| Compound | System | Functional | Mass density ρ [g/cc] | Effective polar-mode frequency [1/cm] |
|---|---|---|---|---|
| Pca2₁ ZrO2 with 6.25% Ga on cation sites, compensated by vacancies on 1.56% of O sites | (001) epitaxial film, -1% biaxial strain, alloy modeled by one Zr30Ga2O63 SQS | r²SCAN+rVV10 | 6.059 | 287 |